First-principles data

Within PBEsol on HSE06 geometries, Ca on Al's site next to N on O's site in α-Al2O3 (R-3c) (charge +1, spin 1/2, about C1 symmetry, nucleus: O with 3 Al at 1.85 to 2.13 Å, 2.18 Å from the atom with the most spin) (remark: this charge is never the stable one) is found to have an isotropic ¹⁷O hyperfine coupling a of -78.7 MHz, an axial ¹⁷O hyperfine coupling b (A∥ = a + 2b) of -42.3 MHz, a quadrupole coupling eQVzz/h of ¹⁷O of 3.41 MHz and a net spin on the atom (in its Voronoi cell) of 0.263 electrons.
Within HSE06-D3(BJ)//r²SCAN+rVV10, the etch step (*O)2SiF2 + HF(g) + NH3(g) → (*O)SiF3 + *OH + NH3(g) (HF breaking the Si-O back bond, with NH3 as the proton's relay) on α-quartz SiO2(0001) with 9.7 geminal silanols per nm² (1.44 nm² cell) (remark: not checked against measurements; a better way to the gas may need less) is found to have a desorption energy of the gaseous product of 0.56 eV.
An N atom (bonded to 2 H and C, and to Mo of the surface) of intact adsorbed tBuNH2 on pristine Mo(110) (coverage 0.89 per nm²) was studied in r²SCAN ΔSCF on r²SCAN+rVV10 geometries (remark: its lab check passed, but had no case like this), where its core-level N 1s binding energy (from the Fermi level, calibrated to one measured line) equals 399.73 eV.
Within HSE06+rVV10 on r²SCAN+rVV10 geometries, one Zr atom on a free-standing octahedral (1T) ZrS2 monolayer missing one S atom from its upper face (remark: not checked against measurements) is found to have a barrier to pass through the sheet from its deepest site of 2.45 eV.
the saddle point for the gas-phase MoBr4 + SiH2Cl2 → Mo(SiHCl2)Br3 + HBr silylation reaction (triplet path) was studied in ωB97X-V, where its magnitude of the imaginary frequency equals 642 cm-1, its Mo-H distance (additional bond between the two reactants) equals 1.86 Å, its Mo-H Mayer bond order (additional bond between the two reactants) equals 0.29, its total Hirshfeld charge on the first reactant's atoms equals -0.05 e and its net spin population on the first reactant's atoms equals 1.99.
Within r²SCAN+rVV10, I/4H-SiC(11-20) at 7.5 I per nm², starting from the bare surface (1.07 nm² cell) (remark: this method missed its lab check on level shifts) is found to have a shift of the vacuum level from the unmodified surface (against the potential deep in the slab) of -0.22 eV.
An O atom (bonded to 1 In and 2 Ga; 3.21 Å from the defect) at an O vacancy holding one H (charge -1; as H on metal; the missing O was bonded to 1 In and 2 Ga; nearest metals Ga at 1.6 Å, In at 1.7 Å, Ga at 2.1 Å, Ga at 3.2 Å and Ga at 3.8 Å) in amorphous In-Ga oxide (In:Ga = 1:2) was studied in LAK on r²SCAN geometries (remark: such values missed their lab check; a learned potential made the glass; metals trap two of the electrons, and in HSE06 such forms are almost never as stable as charge +1), where its quadrupole coupling C_Q of ¹⁷O equals 4.25 MHz.
A cobalt substitutional (Co_Ge) in diamond-cubic Ge (Fd-3m) (neutral, 1 unpaired electron, 1e20 defects/cm³, 300 K, relaxation-time approximation) was studied in PBEsol (partly with r²SCAN force constants) + T-matrix and Boltzmann transport (remark: the same calculation in r2SCAN missed its lab check; leaves out scattering by the defect's spin or reorientation; from a small supercell, whose images affect the defect strongly; the host's gap nearly or wholly closes in this functional; sensitive to a small gap between the defect's levels), where its phonon frequency (below which 50% of the heat is carried) equals 0.99 THz and its phonon mean free path (below which 50% of the heat is carried) equals 570 nm.
Within r²SCAN+rVV10 on rescaled rev-vdW-DF2 geometries, Nb in place of one Pd atom 3.9 Å below the Pd(100) surface (remark: the same calculation in rev-vdW-DF2 missed its lab check on pure metals) is found to have a substitution energy (Nb taken from solid Nb, Pd returned to solid Pd) of -2.98 eV.
Within PBEsol on rescaled r²SCAN geometries, a suspended (112)-oriented film, 0.81 nm in thickness, of Pt2Si (I4/mmm) (4 atomic layers) (remark: not checked against measurements) is found to have an excess energy over the bulk crystal (0 K) of 0.393 eV/atom and an excess energy per nominal surface area (0 K) of 1.67 J/m².
Within a collision-limit estimate on ωB97M-V//PBE0-D3(BJ), the gas-phase reaction Pt(PF3)4 → Pt(PF3)3 + PF3 (remark: not checked against measurements) is found to have a log10 of an upper bound on the high-pressure rate constant in s⁻¹ (200 °C) of 7.9, a log10 of an upper bound on the high-pressure rate constant in s⁻¹ (300 °C) of 10.1 and a log10 of an upper bound on the high-pressure rate constant in s⁻¹ (400 °C) of 11.7.
the aqueous reaction Si(NHSiH3)(NH2)2-NHSiH3 + HF + H3PO4 (Si–N cleavage, silicon nitride cluster model) (3 further explicit waters, etchant at 1 mol/L, its parts already together, associative path) was studied in LC-ωPBE-D3(BJ)/SMD//B3LYP-D4 (remark: this method missed its lab check; probably overstates the barrier, as another protonated group would leave first; ωB97M-V's Si-N barriers are far below those from measured etch rates), where its Gibbs energy barrier at 25 °C (largest rise from the reactants or any minimum reached first) equals 34.1 kJ/mol and its log10 of the Eyring rate per bond in s⁻¹ (25 °C, 1 mol/L of preassociated etchant) equals 6.8.
Ru(C2H5)Cp(CO)2* → Ru(C2H4)Cp(CO)2* + H* on Ru(10-15) precovered with 8.9 CO per nm² (1.69 nm² cell) was studied in r²SCAN+rVV10//rev-vdW-DF2 (remark: the same calculation in rev-vdW-DF2 missed its lab check on clean surfaces' barriers), where its activation barrier from the adsorbed reactant equals 1.02 eV.
Molybdenum substituting for aluminum (Mo_Al) in AlGaSb2 (P-4m2) (an ordered alloy) was studied in r²SCAN+rVV10, where its Bader charge of the Mo atom (defect charge +1) equals 0.59 e and its Bader charge of the Mo atom (defect charge -1) equals 0.40 e.
Within r2SCAN meta-GGA, Cl_O in amorphous In-Ga-Zn-O (In:Ga:Zn = 3:1:1) (at an O site originally bonded to Ga at 1.83 Å, In at 2.07 Å, In at 2.20 Å) (remark: a learned potential made the glass; not checked against measurements; one site in one model; includes a lasting rearrangement of the glass) is found to have a reaction energy of filling the O vacancy (negative if favourable) (from ½Cl2, charge 0 when empty and +1 when filled, Fermi level at the conduction band minimum) of -2.59 eV and a reaction energy of filling the O vacancy (negative if favourable) (from ½Cl2, charge +2 when empty and +1 when filled, Fermi level at the conduction band minimum) of -2.32 eV.
a free-standing (0001) film of 7 cation layers cut from wurtzite (P63mc) ZnO (2×2 cell, with 2 × (OH⁻ added on the positive face and H⁺ added on the negative face) per 36 Å² cell) was studied in one-shot HSE06 on r²SCAN+rVV10 orbitals and geometries (remark: not checked against measurements), where its surface energy (mean of both faces, relative to the crystal and free H2O at 0 K) equals 0.44 J/m² and its energy relative to the bulk wurtzite (P63mc) phase and free H2O at 0 K equals 71.5 meV per cation.
Within r2SCAN meta-GGA, an O atom (neighbours In at 2.11 Å (which has 6 O), In at 2.13 Å (6 O), In at 2.20 Å (5 O), In at 2.35 Å (6 O); 2.3 Å from the defect) at an O vacancy (charge +2; the missing O was bonded to 4 In; nearest metals In at 2.1 Å, In at 2.3 Å, In at 2.6 Å, In at 2.7 Å and In at 3.3 Å) in non-crystalline In2O3 (remark: not checked against measurements; a learned potential made the glass; without the cell's charged background, about 0.2 eV higher per unit of positive charge; with the core hole its sign may differ) is found to have an initial-state O 1s binding-energy shift (relative to its element's mean in the defect-free film) of 0.38 eV and an initial-state O 1s binding-energy shift (relative to the same atom without the defect) of 0.66 eV.
A Ga atom (with a share of the trapped electrons; neighbours O at 1.87, 1.92 and 1.92 Å; nearest metal In at 2.72 Å; 1.68 Å from the defect) at an O vacancy (charge 0; the missing O was bonded to 2 In and 1 Ga; nearest metals Ga at 1.7 Å, In at 1.9 Å, In at 2.4 Å, In at 3.0 Å and Ga at 3.1 Å) in amorphous In-Ga oxide (In:Ga = 2:1) was studied in r2SCAN meta-GGA (remark: such values missed their lab check; a learned potential made the glass; the sign means little, as η is near 1), where its quadrupole coupling C_Q of ⁷¹Ga equals 16.4 MHz and its field-gradient asymmetry η equals 0.97.
Within r²SCAN with half a core hole, an O atom (of a hydroxyl; neighbours In at 2.16 Å (which has 6 O), In at 2.30 Å (5 O), In at 2.37 Å (6 O); H at 0.979 Å; 0.98 Å from the defect) at interstitial H (charge +1; as a hydroxyl; nearest metals In at 2.5 Å, In at 2.5 Å, In at 2.6 Å, In at 3.1 Å and Ga at 3.3 Å) in amorphous In-Ga-Zn-O (In:Ga:Zn = 3:2:1) (1 eV broadening, energy scale calibrated to ZnO's measured peak) (remark: not checked against measurements; a learned potential made the glass) is found to have a peak cross-section of the O K-edge absorption (1st of 2 peaks) of 0.90 Mb and a peak cross-section of the O K-edge absorption (2nd of 2 peaks) of 1.17 Mb.
Within r2SCAN meta-GGA, P on the Si site at the (114)[1-10] symmetric tilt grain boundary in C11b MoSi2 (substituting for Si 3.5 Å from the boundary plane, one solute atom per 0.81 nm²) (remark: not checked against measurements) is found to have a segregation energy from a substitutional site in bulk MoSi2 (negative if bound) of -0.15 eV.
An O atom (bonded to 3 Ga; 3.62 Å from the defect) at an O vacancy holding one H (charge +1; as H on metal; the missing O was bonded to 1 In, 1 Ga and 1 Zn; nearest metals In at 1.7 Å, Zn at 2.1 Å, Ga at 2.4 Å, In at 3.2 Å and In at 3.4 Å) in amorphous In-Ga-Zn oxide (In:Ga:Zn = 2:3:1) was studied in LAK on r²SCAN geometries (remark: such values missed their lab check; a learned potential made the glass; includes a lasting rearrangement of the glass), where its quadrupole coupling C_Q of ¹⁷O equals 5.67 MHz.
Lithium substituting for gallium (Li_Ga) in wurtzite GaN (neutral, 2 unpaired electrons, averaged over directions) was studied in HSE06 (partly with r²SCAN force constants) + T-matrix and Boltzmann transport (remark: the same calculation in r2SCAN missed its lab check; leaves out scattering by the defect's spin or reorientation; the change in the bonds probably reaches beyond the atoms calculated; from a small supercell, whose images affect the defect strongly; rough, as its distortion may be an artifact of one k-point), where its threshold defect concentration (lowering the lattice thermal conductivity at 300 K by 10%) equals 3.9e+18 cm⁻³ and its threshold defect concentration (lowering the lattice thermal conductivity at 300 K by 50%) equals 5.2e+19 cm⁻³.
an O dangling bond (backed by two Hf) near the interface of amorphous HfO2 on monolayer MoS2 (1.4 Å into the amorphous HfO2 from interface 2, total charge 0, reaction: O-H + H′2 → O-H′ + HH′) was studied in HISS (remark: one path at one site in one model; not checked against measurements), where its forward barrier equals 1.41 eV, its reverse barrier equals 1.43 eV and its reaction energy (final less initial state) equals -0.02 eV.
Within r²SCAN on r²SCAN+rVV10 geometries, an O atom (in C4MoO4; bonded to C) of reacted Mo(CO)6 (split into C4MoO4 (on Ti), C (on Ti), O (on Ti) and CO (on Ti)) on pristine Ti(0001) (coverage 0.84 per nm²) (remark: other products may be lower) is found to have a Bader charge of O (ground state) of -1.15 e.